| formula | symmetry | functional | result |
|---|---|---|---|
| ordered MgSn0.5Ge2.5O4 | Pm, #6 | SevenNet-l3i5 (machine-learned potential) | highest zone-centre vibration of the computed cell 541.3 cm⁻¹ |
| Na2LiN3O6 | Imm2, #44 | SevenNet-l3i5 (machine-learned potential) | highest zone-centre vibration of the computed cell 1324 cm⁻¹ |
| barium titanium niobium sulfide (Ba2TiNbS6) | P-3m1, #164 | MACE-MPA-0 (machine-learned potential) | highest zone-centre vibration of the computed cell 356.3 cm⁻¹ |
| ordered CdSe0.5S0.5 | P-4m2, #115 | DFT (PBEsol) | highest zone-centre vibration of the computed cell 269.9 cm⁻¹; energy of mixing from CdS and CdSe in the F-43m structure 5.720 meV/atom |